Computed values

CH4 adsorbed on OH-terminated Si(111), with one OH on each top Si atom, molecular adsorbate, areal density 0.87 nm⁻² | rev-vdW-DF2//r²SCAN+rVV10 (remark: not checked against measurements; an idealized termination) | adsorption energy, defined as E(adsorbate/surface) − E(surface) − E(free adsorbate) -0.12 eV
ZrCl4 adsorbed on bare Ge(111), with adatoms and rest atoms (2×2), coverage 0.60 per nm², intact | rev-vdW-DF2//r²SCAN+rVV10 (remark: the same calculation in r2SCAN+rVV10 missed its lab check) | adsorption energy, defined as E(adsorbate/surface) − E(surface) − E(free adsorbate) -0.84 eV
H2 on the methylcyclopentadienyl-modified Rh(211) slab (initial MeCp surface density 2.2 per nm²), 1.78 nm² of surface per periodic cell | RPBE//rev-vdW-DF2 (remark: the same calculation in rev-vdW-DF2 missed its lab check on clean surfaces; an adsorbed state may be short-lived; it may split as it lands) | energy of adsorption (negative = exothermic) -0.11 eV
H2 on Si-terminated tetragonal WSi2(112) with 12.1 preadsorbed O atoms per nm², 1.24 nm² of surface per periodic cell | optB88-vdW//rev-vdW-DF2 (remark: the same calculation in rev-vdW-DF2 missed its lab check on clean surfaces; the surface itself rearranges; may include a further rebuilding of the surface) | energy of adsorption (negative = exothermic) -0.12 eV | ΔΔE_ads vs. clean surface (positive = weaker binding) -0.04 eV
BCl3 adsorbate on a bare m-ZrO2(001) slab, molecular adsorbate, areal density 0.93 nm⁻² | HSE06-D3//r²SCAN+rVV10 (remark: not checked against measurements; the surface is metastable, as it has a lower form; at best metastable, as a reacted form is lower in r2SCAN+rVV10; a bond of the surface opens) | adsorption energy, defined as E(adsorbate/surface) − E(surface) − E(free adsorbate) -3.24 eV
NH2 on fluorinated bixbyite In2O3(111) (10.1 F/nm²), molecular adsorbate, areal density 0.56 nm⁻² | RPBE-D3//r²SCAN+rVV10 (remark: not checked against measurements; a self-trapped state could be lower; the gap nearly closes, so it's sensitive to the cell and method; one of several forms of this termination; a bond of the surface opens) | adsorption energy, defined as E(adsorbate/surface) − E(surface) − E(free adsorbate) -1.40 eV
CF2 on GaN(0001) carrying F at a 3:4 ratio to the top Ga atoms, molecular adsorbate, areal density 0.95 nm⁻² | r²SCAN+rVV10 (remark: not checked against measurements; the slab has an unscreened polarization field; a bond of the surface opens) | adsorption energy, defined as E(adsorbate/surface) − E(surface) − E(free adsorbate) -2.28 eV
SiMe3Cl adsorbed on α-cristobalite SiO2(101) with 4.9 Si-H per nm², molecular adsorbate, areal density 0.61 nm⁻² | ωB97M-V//r²SCAN+rVV10 (remark: not checked against measurements) | adsorption energy, defined as E(adsorbate/surface) − E(surface) − E(free adsorbate) -0.39 eV
Al(iPr-amd)I2 adsorbed on Al/Cu-terminated θ-CuAl2(101), iPr-amd: N,N'-diisopropylacetamidinate | RPBE//rev-vdW-DF2 (remark: the same calculation in rev-vdW-DF2 missed its lab check; some starts fell apart, so it may be short-lived) | energy of adsorption (negative = exothermic) 0.69 eV | ΔE_form, energy zero set by solid Al and CH4, NH3, HI and H2 gases 5.89 eV
RuO4 on CO-precovered Ru(10-15) (8.9 CO/nm²), 1.35 nm² of surface per periodic cell | optB88-vdW//rev-vdW-DF2 (remark: the same calculation in rev-vdW-DF2 missed its lab check on clean surfaces; the layer rearranges into a higher form than its reference, and a lower one may exist; the search may have missed a lower arrangement of the layer) | energy of adsorption (negative = exothermic) -3.86 eV
Al(CH3CH(CH2)CH3)3 adsorbed on Al/Sc-terminated Al3Sc(111) precovered with 15.3 Al per nm², 2.03 nm² cell | rev-vdW-DF2 (remark: this method missed its lab check on clean surfaces; the surface itself rearranges; an adsorbed state may be short-lived) | energy of adsorption (negative = exothermic) -1.25 eV | ΔΔE_ads vs. clean surface (positive = weaker binding) 0.32 eV
MoBr4 on H-precovered Mo(110) (10.7 H/nm²), 1.12 nm² of surface per periodic cell | RPBE//rev-vdW-DF2 (remark: the same calculation in rev-vdW-DF2 missed its lab check on clean surfaces; it may split as it lands) | energy of adsorption (negative = exothermic) -2.73 eV
AlCl3 adsorbed on Al-terminated Al3Ta(110) precovered with 8.6 F per nm², 1.4 nm² of surface per periodic cell | optB88-vdW//rev-vdW-DF2 (remark: the same calculation in rev-vdW-DF2 missed its lab check on clean surfaces; the surface itself rearranges) | energy of adsorption (negative = exothermic) -1.59 eV
CH3CH(CH3)OH on PF3-precovered Ir(111) (2.9 PF3/nm²), 1.03 nm² of surface per periodic cell | r²SCAN+rVV10//rev-vdW-DF2 (remark: the same calculation in rev-vdW-DF2 missed its lab check on clean surfaces) | energy of adsorption (negative = exothermic) -1.12 eV | ΔΔE_ads vs. clean surface (positive = weaker binding) -0.03 eV
TiF4* on Al-terminated Al3Ti(110) precovered by CH3* at 7.1 nm⁻², 1.4 nm² of surface per periodic cell | optB88-vdW//rev-vdW-DF2 (remark: the same calculation in rev-vdW-DF2 missed its lab check on clean surfaces; the surface itself rearranges; the layer rearranges into a lower form than its reference; an adsorbed state may be short-lived; the layer has a lower arrangement that the search missed; the search may have missed a lower arrangement of the layer; the layer is metastable) | energy of adsorption (negative = exothermic) -1.47 eV | ΔΔE_ads vs. clean surface (positive = weaker binding) 1.00 eV
Ru(EtCp)2 adsorbed on Al-terminated RuAl(100) precovered with 1.9 CH3CH(CH2)CH3 per nm², 1.61 nm² of surface per periodic cell | RPBE//rev-vdW-DF2 (remark: the same calculation in rev-vdW-DF2 missed its lab check on clean surfaces) | energy of adsorption (negative = exothermic) 0.35 eV | ΔΔE_ads vs. clean surface (positive = weaker binding) 0.06 eV
pyridine adsorbed on fluorinated wurtzite ZnO(0001), with 5.6 bridging F per nm², molecular adsorbate, areal density 0.92 nm⁻² | rev-vdW-DF2//r²SCAN+rVV10 (remark: not checked against measurements; the slab has an unscreened polarization field; a bond of the surface opens) | adsorption energy, defined as E(adsorbate/surface) − E(surface) − E(free adsorbate) -1.36 eV
Cl adatom on Ni/Si-terminated NiSi(111) with 8.6 CO per nm² preadsorbed, 1.16 nm² of surface per periodic cell | optB88-vdW//rev-vdW-DF2 (remark: the same calculation in rev-vdW-DF2 missed its lab check on clean surfaces; the surface itself rearranges; the layer rearranges into a higher form than its reference, and a lower one may exist) | energy of adsorption (negative = exothermic) -3.41 eV | ΔΔE_ads vs. clean surface (positive = weaker binding) 0.41 eV
Zr(NMe2)4 adsorbed on bare Cu2O(111), molecular adsorbate, areal density 0.81 nm⁻² | RPBE-D3//r²SCAN+rVV10 (remark: not checked against measurements) | adsorption energy, defined as E(adsorbate/surface) − E(surface) − E(free adsorbate) -4.12 eV
CH3NCH2 on Si-terminated NbSi2(10-12) with 13.7 preadsorbed Si atoms per nm², 1.53 nm² of surface per periodic cell | RPBE//rev-vdW-DF2 (remark: the same calculation in rev-vdW-DF2 missed its lab check on clean surfaces; the surface itself rearranges; the layer rearranges into a lower form than its reference) | energy of adsorption (negative = exothermic) -0.96 eV | ΔΔE_ads vs. clean surface (positive = weaker binding) -0.09 eV
ZrCp(NMe2)3 adsorbed on aminated monoclinic HfO2(001), with 3.8 bridging NH2 and 3.8 bridging OH per nm², coverage 0.95 per nm², intact | rev-vdW-DF2//r²SCAN+rVV10 (remark: not checked against measurements; the surface is metastable, as it has a lower form) | adsorption energy, defined as E(adsorbate/surface) − E(surface) − E(free adsorbate) -0.89 eV
Ni(iPr-amd)2 adsorbed on Al/Ni-terminated NiAl(110) precovered with 21.9 Ni per nm², 1.64 nm² cell, iPr-amd: N,N'-diisopropylacetamidinate | r²SCAN+rVV10//rev-vdW-DF2 (remark: the same calculation in rev-vdW-DF2 missed its lab check on clean surfaces; may include the slab's own magnetism) | energy of adsorption (negative = exothermic) -5.06 eV
AlClI2 on Al/Co-terminated CoAl(110) in the presence of preadsorbed chlorine (6.6 × 10¹⁴ atoms/cm²), 0.91 nm² of surface per periodic cell | r²SCAN+rVV10//rev-vdW-DF2 (remark: the same calculation in rev-vdW-DF2 missed its lab check on clean surfaces; the energy of spin polarization is rev-vdW-DF2's; the layer rearranges into a higher form than its reference, and a lower one may exist; the slab's lower magnetic state isn't used) | energy of adsorption (negative = exothermic) -1.03 eV
SiH3CH3 adsorbed on Si-terminated Mo3Si(110) precovered with 7.4 Br per nm², 1.35 nm² of surface per periodic cell | r²SCAN+rVV10//rev-vdW-DF2 (remark: the same calculation in rev-vdW-DF2 missed its lab check on clean surfaces) | energy of adsorption (negative = exothermic) -0.25 eV
adsorbed Cl atom on the Si-terminated (111) surface of NiSi2 carrying 13.0 preadsorbed Si per nm², 1.15 nm² of surface per periodic cell | rev-vdW-DF2 (remark: this method missed its lab check on clean surfaces) | energy of adsorption (negative = exothermic) -3.55 eV | ΔΔE_ads vs. clean surface (positive = weaker binding) 0.02 eV
BF3 on unpassivated InP(110), molecular adsorbate, areal density 0.68 nm⁻² | ωB97M-V//r²SCAN+rVV10 (remark: the same calculation in r2SCAN+rVV10 missed its lab check) | adsorption energy, defined as E(adsorbate/surface) − E(surface) − E(free adsorbate) -0.79 eV
AlH(CH3)2(ads) on Ni2Al3(10-11) with Al termination | optB88-vdW//rev-vdW-DF2 (remark: the same calculation in rev-vdW-DF2 missed its lab check) | energy of adsorption (negative = exothermic) -1.90 eV | formation energy referenced to solid Al and gas-phase CH4 and H2 -0.29 eV
PH3 adsorbed on Co(0001), with a full layer of H in fcc hollows, coverage 1.19 per nm², intact | r²SCAN+rVV10 (remark: not checked against measurements) | adsorption energy, defined as E(adsorbate/surface) − E(surface) − E(free adsorbate) -0.33 eV
NiCl2 on nickel-terminated δ-Ni2Si(100) (axes b < a < c) with a pre-existing CH3 coverage of 7.6 per nm², 1.05 nm² of surface per periodic cell | optB88-vdW//rev-vdW-DF2 (remark: the same calculation in rev-vdW-DF2 missed its lab check on clean surfaces; the search may have missed a lower arrangement of the layer) | energy of adsorption (negative = exothermic) -1.50 eV | ΔΔE_ads vs. clean surface (positive = weaker binding) 2.29 eV
SiH2I2 on fluorinated rutile TiO2(110) (5.2 terminal F and 5.2 bridging F per nm²), molecular adsorbate, areal density 0.87 nm⁻² | rev-vdW-DF2//r²SCAN+rVV10 (remark: not checked against measurements; the gap nearly closes, so it's sensitive to the cell and method; depends on the slab's thickness; the surface is metastable, as it has a lower form; at best metastable, as a reacted form is lower in r2SCAN+rVV10) | adsorption energy, defined as E(adsorbate/surface) − E(surface) − E(free adsorbate) -0.36 eV
SiCl4 adsorbed on Si-terminated CoSi2(111) precovered with 1.8 PF3 per nm², 1.12 nm² cell | optB88-vdW//rev-vdW-DF2 (remark: the same calculation in rev-vdW-DF2 missed its lab check on clean surfaces) | energy of adsorption (negative = exothermic) -0.64 eV | ΔΔE_ads vs. clean surface (positive = weaker binding) -0.13 eV
OH adsorbed on bare α-Al2O3(1-102), coverage 0.82 per nm², intact | r²SCAN+rVV10 (remark: not checked against measurements; the gap nearly closes, so it's sensitive to the cell and method) | adsorption energy, defined as E(adsorbate/surface) − E(surface) − E(free adsorbate) -1.64 eV